Compound & Case & Functional & Remark & Result \\
\hline
monoclinic HfO$_2$ & tin atom occupying a hafnium lattice site adjacent to a zirconium atom occupying a hafnium lattice site & HSE06 & - & binding energy (positive if they attract) (Fermi level at the host's own trapped hole's level) -0.05 eV; binding energy (positive if they attract) (Fermi level at mid-gap) 0.00 eV; binding energy (positive if they attract) (Fermi level at the conduction band's bottom) -0.05 eV; binding energy (positive if they attract) (between neutral defects) 0.00 eV \\
alpha-quartz SiO$_2$ & magnesium atom occupying a silicon lattice site adjacent to a magnesium atom occupying a silicon lattice site & PBE0 & Mg_Si–Mg_Si(-3) may not be converged; Mg_Si–Mg_Si can rearrange into a lower defect & binding energy (positive if they attract) (Mg_Si(-2) + Mg_Si(-1) → Mg_Si–Mg_Si(-3)) -0.57 eV \\